Calculations on the lithium iron iridium silicide Li3Fe4Ir8Si (space group Pm-3m) with r2SCAN yield a bulk elastic modulus of 226 GPa.

Calculations on the cesium neodymium selenide CsNdSe2 (space group R-3m) with r2SCAN+rVV10 (remark: 4f moments left out) yield a magnetic moment of 0.00 μB per atom.

With the study of doping limits (r2SCAN+rVV10, against HSE06's band edges), we obtain for B2AsP (space group P3m1) a lowest Fermi level attainable by p-type doping, referenced to the VBM of -1.42 eV and an n-type pinning energy below the CBM of -0.10 eV.

With r2SCAN+rVV10, we obtain for the titanium vanadium carbide TiVC2 (space group R-3m) a bulk elastic modulus of 297 GPa.